{"formula": "HfZrO4", "sg": "Pc", "case": "N on O's site next to Sr on Hf's site, polar orthorhombic phase, Hf and Zr in alternate (001) planes, charge 0, spin 1/2, on the O site with 2 Hf and 1 Zr at a mean 2.11 Å, about C1 symmetry, nucleus: Hf with 7 O at 1.99 to 2.64 Å and 1 N at 2.17 Å, 2.17 Å from the atom with the most spin", "xc": "HSE06", "net unpaired spin inside the atomic Voronoi polyhedron [electrons]": -0.003, "Nd↑ − Nd↓ in the atom's PAW sphere [electrons]": -0.005}
{"formula": "monoclinic ZrO2", "sg": "P21/c", "case": "Al on Zr's site next to interstitial F, charge -1, spin 1/2, about C1 symmetry, nucleus: F with 3 Zr at 2.15 to 2.64 Å and 3 O at 2.40 to 2.44 Å, part of the defect, 2.4 Å from the atom with the most spin", "xc": "HSE06", "remark": "this charge is never the stable one", "net unpaired spin inside the atomic Voronoi polyhedron [electrons]": 0.000, "Np↑ − Np↓ in the atom's PAW sphere [electrons]": 0.001}
{"formula": "zinc-blende Si0.5Ge0.5", "case": "Hg on the Si site (Hg(Si)), an ordered alloy, charge +1, spin 3/2, about Td symmetry, nucleus: Si with 4 Ge at 2.40 Å, 6.8 Å from the atom with the most spin, mean of 12 alike, the higher in isotropic coupling's size of 2 such", "xc": "r2SCAN on HSE06 geometries", "remark": "the ground state is unsure; probably depends on the cell's size; sensitive to the k-mesh", "net unpaired spin inside the atomic Voronoi polyhedron [electrons]": 0.002}
{"formula": "diamond (carbon)", "case": "Cd substitutional (Cd(C)), charge -1, spin 1/2, about C3v symmetry, nucleus: C with 4 C at 1.52 to 1.54 Å, 3.67 Å from the atom with the most spin, mean of 3 alike", "xc": "r2SCAN on HSE06 geometries", "net unpaired spin inside the atomic Voronoi polyhedron [electrons]": 0.009}
{"formula": "4H-SiC", "sg": "P63mc", "case": "F on C's site next to P on C's site, 4H polytype, charge +1, spin 1/2, on the quasi-cubic site of C and the quasi-cubic site of C, about C1 symmetry, nucleus: P with 4 Si at 2.16 to 2.24 Å, part of the defect, 3.54 Å from the atom with the most spin", "xc": "r2SCAN on HSE06 geometries", "net unpaired spin inside the atomic Voronoi polyhedron [electrons]": 0.021}
{"formula": "zinc-blende GaP", "sg": "F-43m", "case": "Cd on Ga's site next to a vacancy of P, charge +1, spin 1/2, about Cs symmetry, nucleus: P with 4 Ga at 2.36 to 2.37 Å, 5.8 Å from the atom with the most spin, mean of 2 alike", "xc": "DD-PBE0 on HSE06 geometries", "remark": "this charge is never the stable one", "net unpaired spin inside the atomic Voronoi polyhedron [electrons]": 0.005}
{"formula": "elemental silicon (Si)", "case": "Au-Bi pair (Au(Si)–Bi(Si)), charge -1, spin 1/2, about C1 symmetry, nucleus: Si with 3 Si at 2.32 Å and 1 Au at 2.35 Å, 4.13 Å from the atom with the most spin", "xc": "HSE06", "net unpaired spin inside the atomic Voronoi polyhedron [electrons]": 0.013, "local s-channel spin population (PAW-sphere projection) [electrons]": -0.002, "Np↑ − Np↓ in the atom's PAW sphere [electrons]": -0.004, "Nd↑ − Nd↓ in the atom's PAW sphere [electrons]": 0.005}
{"formula": "A-lanthanum sesquioxide", "case": "Ti on the La site (Ti(La)), charge +2, spin 1/2, about Cs symmetry, nucleus: La with 7 O at 2.31 to 2.69 Å, 2.67 Å from the atom with the most spin", "xc": "HSE06", "net unpaired spin inside the atomic Voronoi polyhedron [electrons]": 0.012, "local s-channel spin population (PAW-sphere projection) [electrons]": 0.001, "Np↑ − Np↓ in the atom's PAW sphere [electrons]": 0.010, "Nd↑ − Nd↓ in the atom's PAW sphere [electrons]": -0.002, "f-electron spin density integrated over the atomic PAW sphere [electrons]": 0.003}
{"formula": "β-trisilicon tetranitride", "sg": "P63/m, #176", "case": "Hf-Mg pair (Hf(Si)–Mg(Si)), charge -1, spin 1/2, about Cs symmetry, nucleus: Mg with 4 N at 1.90 to 2.01 Å, part of the defect, 2.01 Å from the atom with the most spin", "xc": "HSE06", "net unpaired spin inside the atomic Voronoi polyhedron [electrons]": -0.002, "local s-channel spin population (PAW-sphere projection) [electrons]": -0.001, "Np↑ − Np↓ in the atom's PAW sphere [electrons]": -0.002}
{"formula": "beta-Ga2O3", "sg": "C2/m", "case": "Nb on Ga's site, charge +1, spin 1/2, on the Ga site with 6 O at a mean 2.00 Å, about Cs symmetry, nucleus: Nb with 6 O at 1.97 to 2.14 Å, part of the defect and with the most spin", "xc": "r2SCAN on HSE06 geometries", "net unpaired spin inside the atomic Voronoi polyhedron [electrons]": 0.772}
{"formula": "diamond-cubic Ge", "sg": "Fd-3m", "case": "Cr on Ge's site, at the measured lattice, charge 0, spin 1, about Td symmetry, nucleus: Ge with 4 Ge at 2.45 Å, 7.97 Å from the atom with the most spin, mean of 12 alike", "xc": "DD-PBE0 on HSE06 geometries", "remark": "may be spin-contaminated", "net unpaired spin inside the atomic Voronoi polyhedron [electrons]": -0.008}
{"formula": "α-Al2O3", "sg": "R-3c", "case": "Ga on Al's site next to Zr on Al's site, charge 0, spin 1/2, about C1 symmetry, nucleus: Zr with 6 O at 2.00 to 2.19 Å, part of the defect and with the most spin", "xc": "r2SCAN on HSE06 geometries", "remark": "this charge is never the stable one", "net unpaired spin inside the atomic Voronoi polyhedron [electrons]": 0.697}
{"formula": "monoclinic hafnium(IV) oxide", "case": "Sr-vacancy pair (Sr(Hf)–V(O)), charge +1, spin 1/2, on the O site with 3 Hf at a mean 2.08 Å, about C1 symmetry, nucleus: Hf with 7 O at 2.06 to 2.24 Å, 3.54 Å from the atom with the most spin", "xc": "DD-PBE0 on HSE06 geometries", "remark": "this charge is never the stable one", "net unpaired spin inside the atomic Voronoi polyhedron [electrons]": -0.002}
{"formula": "hafnium(IV) silicate (HfSiO4)", "sg": "I41/amd, #141", "case": "P-H pair (P(Si)–H(i)), charge -1, spin 1/2, about C1 symmetry, nucleus: P with 1 H at 1.40 Å and 4 O at 1.69 to 1.78 Å, part of the defect and with the most spin", "xc": "PBEsol on HSE06 geometries", "remark": "this charge is never the stable one", "net unpaired spin inside the atomic Voronoi polyhedron [electrons]": 0.389}
{"formula": "α-quartz silicon(IV) oxide", "case": "Sn-Cu pair (Sn(Si)–Cu(i)), charge 0, spin 1/2, about C1 symmetry, nucleus: Si with 4 O at 1.59 to 1.62 Å, 3.21 Å from the atom with the most spin", "xc": "DD-PBE0 on HSE06 geometries", "remark": "this charge is never the stable one", "net unpaired spin inside the atomic Voronoi polyhedron [electrons]": 0.002}
{"formula": "quartz-type germanium(IV) oxide", "case": "F-Y pair (F(O)–Y(Ge)), charge +1, spin 1/2, about C1 symmetry, nucleus: Y with 5 O at 2.00 to 2.76 Å and 1 F at 2.19 Å, part of the defect, 2.63 Å from the atom with the most spin", "xc": "HSE06", "net unpaired spin inside the atomic Voronoi polyhedron [electrons]": -0.005, "local s-channel spin population (PAW-sphere projection) [electrons]": -0.001, "Np↑ − Np↓ in the atom's PAW sphere [electrons]": -0.002, "Nd↑ − Nd↓ in the atom's PAW sphere [electrons]": -0.006}
{"formula": "gallium monoarsenide (GaAs)", "case": "O-Si pair (O(As)–Si(As)), charge -1, spin 1/2, about C1 symmetry, nucleus: Ga with 4 As at 2.45 to 2.46 Å, 4.05 Å from the atom with the most spin, the higher in isotropic coupling's size of 2 such", "xc": "PBEsol on HSE06 geometries", "remark": "this charge is never the stable one", "net unpaired spin inside the atomic Voronoi polyhedron [electrons]": 0.025}
{"formula": "anatase titanium(IV) oxide", "case": "Ni on the Ti site (Ni(Ti)), charge -1, spin 1/2, about D2d symmetry, nucleus: Ni with 6 O at 1.85 to 1.99 Å, part of the defect and with the most spin", "xc": "PBEsol on HSE06 geometries", "net unpaired spin inside the atomic Voronoi polyhedron [electrons]": 0.725}
{"formula": "bixbyite diindium trioxide", "case": "Pd on the In site (Pd(In)), charge 0, spin 1/2, on the In site with 6 O at a mean 2.18 Å, about Ci symmetry, nucleus: Pd with 6 O at 2.06 to 2.27 Å, part of the defect and with the most spin", "xc": "r2SCAN on HSE06 geometries", "net unpaired spin inside the atomic Voronoi polyhedron [electrons]": 0.627}
{"formula": "cubic Y2O3", "sg": "Ia-3", "case": "interstitial H next to interstitial H, charge -1, spin 1/2, about C3 symmetry, nucleus: Y with 6 O at 2.29 Å and 1 H at 2.49 Å, 2.49 Å from the atom with the most spin", "xc": "HSE06", "remark": "this charge is never the stable one", "net unpaired spin inside the atomic Voronoi polyhedron [electrons]": 0.001, "local s-channel spin population (PAW-sphere projection) [electrons]": -0.001, "Np↑ − Np↓ in the atom's PAW sphere [electrons]": -0.001, "Nd↑ − Nd↓ in the atom's PAW sphere [electrons]": 0.003, "f-electron spin density integrated over the atomic PAW sphere [electrons]": 0.002}
{"formula": "ZrSiO4", "sg": "I41/amd", "case": "F on O's site next to a vacancy of Si, charge 0, spin 1/2, about Cs symmetry, nucleus: Si with 4 O at 1.62 to 1.63 Å, 3.38 Å from the atom with the most spin", "xc": "PBEsol on HSE06 geometries", "net unpaired spin inside the atomic Voronoi polyhedron [electrons]": 0.000}